{"compound": "orthorhombic MgCu2O3", "space_group": "#59", "system": "N_O center (4-fold site), 1 in 24", "method": "r²SCAN+rVV10", "D(E) averaged from about 0.4 eV below to about 0.4 eV above EF [states/eV per atom]": 0.323}
{"compound": "tetragonal CaRhSi", "space_group": "#129", "system": "As_Si center, 1 in 8", "method": "HSE06", "D(E) averaged from about 0.4 eV below to about 0.4 eV above EF [states/eV per atom]": 0.353}
{"compound": "cubic Cu7Al", "space_group": "#225", "system": "neutral H_i center, 32-atom cell", "method": "HSE06", "D(E) averaged from about 0.4 eV below to about 0.4 eV above EF [states/eV per atom]": 0.202}
{"compound": "tetragonal Co5Pd3", "space_group": "#139", "system": "Ni_Co center (next to 8 Co and 4 Pd), 20% Ni", "method": "r2SCAN", "D(E) averaged from about 0.4 eV below to about 0.4 eV above EF [states/eV per atom]": 0.828, "spin polarization near the Fermi level [%]": -69.14, "total spin magnetic moment of the cell [μ_B]": 9.801, "highest spin moment of any atom [μ_B]": 2.115}
{"compound": "CaYAgAl", "space_group": "F-43m", "system": "neutral Al-on-Ag antisite, 32-atom cell", "method": "r²SCAN+SOC", "D(E) averaged from about 0.4 eV below to about 0.4 eV above EF [states/eV per atom]": 0.485}
{"compound": "SrAg8Ga4", "space_group": "P-1", "system": "In substituting for Ag (10-fold site), 1 in 16", "method": "r2SCAN", "D(E) averaged from about 0.4 eV below to about 0.4 eV above EF [states/eV per atom]": 0.286}
{"compound": "IrPt2Al3", "space_group": "Fmmm", "system": "Zn substituting for Al (next to 4 Al, 2 Ir and 6 Pt), 1 in 12", "method": "PBEsol", "D(E) averaged from about 0.4 eV below to about 0.4 eV above EF [states/eV per atom]": 0.234}
{"compound": "BaMgZn2Al2", "space_group": "P-3m1", "system": "neutral Al vacancy, 24-atom cell", "method": "HSE06", "D(E) averaged from about 0.4 eV below to about 0.4 eV above EF [states/eV per atom]": 0.400}
{"compound": "SrPtCuAl5", "space_group": "Imm2", "system": "neutral Al-on-Pt antisite, 32-atom cell", "method": "r²SCAN+SOC", "D(E) averaged from about 0.4 eV below to about 0.4 eV above EF [states/eV per atom]": 0.256}
{"compound": "Pd2AuCu9", "space_group": "P4/mmm", "system": "Pt substituting for Cu (site 2 of 4), 1 in 36", "method": "HSE06", "D(E) averaged from about 0.4 eV below to about 0.4 eV above EF [states/eV per atom]": 0.222}
{"compound": "orthorhombic dicobalt silicide", "space_group": "#62", "system": "Al_Co center (site 2 of 2), 1 in 16", "method": "v2-sregTM", "D(E) averaged from about 0.4 eV below to about 0.4 eV above EF [states/eV per atom]": 0.722, "spin polarization near the Fermi level [%]": -8.76, "total spin magnetic moment of the cell [μ_B]": 6.412, "highest spin moment of any atom [μ_B]": 0.720}
{"compound": "tetragonal Ta2MoPd", "space_group": "#123", "system": "W_Ta center, 1 in 16", "method": "r²SCAN+SOC", "D(E) averaged from about 0.4 eV below to about 0.4 eV above EF [states/eV per atom]": 0.756}
{"compound": "trigonal ZrNb2WN4", "space_group": "#156", "method": "PBEsol", "D(E) averaged from about 0.4 eV below to about 0.4 eV above EF [states/eV per atom]": 0.317}
{"compound": "orthorhombic La5Ni2Al", "space_group": "#69", "system": "Cu_Ni center, 1 in 8", "method": "LDA", "D(E) averaged from about 0.4 eV below to about 0.4 eV above EF [states/eV per atom]": 1.099}
{"compound": "Sn3Ge4Si5", "space_group": "Cm", "method": "r²SCAN+SOC", "D(E) averaged from about 0.4 eV below to about 0.4 eV above EF [states/eV per atom]": 0.084}
{"compound": "WC-type ruthenium monoboride", "system": "Bi_Ru center, 1 in 18", "method": "r2SCAN", "D(E) averaged from about 0.4 eV below to about 0.4 eV above EF [states/eV per atom]": 0.307}
{"compound": "orthorhombic CuSbSnS4", "space_group": "#74", "method": "HSE06", "remark": "doubtful: the average over energy may be far from the value at the Fermi level itself, and can even change the other way", "D(E) averaged from about 0.4 eV below to about 0.4 eV above EF [states/eV per atom]": 0.119}
{"compound": "rhombohedral La2Co2Si", "space_group": "#166", "method": "HISS", "D(E) averaged from about 0.4 eV below to about 0.4 eV above EF [states/eV per atom]": 0.744}
{"compound": "orthorhombic ordered Cu2Te0.5Se2.5", "space_group": "#59", "system": "As_Se center (next to 4 Cu), 1 in 20", "method": "WC", "D(E) averaged from about 0.4 eV below to about 0.4 eV above EF [states/eV per atom]": 0.564}
{"compound": "Hf4AuZnC2", "space_group": "P-6m2", "method": "r²SCAN+SOC", "D(E) averaged from about 0.4 eV below to about 0.4 eV above EF [states/eV per atom]": 0.542}
{"compound": "cubic PdGeTe", "space_group": "#198", "system": "neutral Pd_Te center, 24-atom cell", "method": "PBEsol", "D(E) averaged from about 0.4 eV below to about 0.4 eV above EF [states/eV per atom]": 0.400}
{"compound": "tetragonal Hf4PtPd", "space_group": "#123", "method": "HISS", "D(E) averaged from about 0.4 eV below to about 0.4 eV above EF [states/eV per atom]": 0.477}
{"compound": "rhombohedral MgLu2Ni9", "space_group": "#160", "method": "PBEsol", "D(E) averaged from about 0.4 eV below to about 0.4 eV above EF [states/eV per atom]": 1.019, "spin polarization near the Fermi level [%]": -16.10, "G_VRH [GPa]": 71.68, "VRH-averaged elastic modulus E [GPa]": 187.0, "single-crystal elastic constant C11 [GPa]": 258.7, "single-crystal elastic constant C12 [GPa]": 118.5}
{"compound": "In5N2PAs2", "space_group": "Cm", "system": "S substituting for As, 1 in 6", "method": "AM05", "D(E) averaged from about 0.4 eV below to about 0.4 eV above EF [states/eV per atom]": 0.120}